Calculated properties

Compound	Space group	Functional	Formation enthalpy [eV per atom]
CCaFKO3	P-6m2, hexagonal	SevenNet-0 (machine-learned potential)	-2.48
LaLuO2	R-3m, rhombohedral	SevenNet-l3i5 (machine-learned potential)	-2.93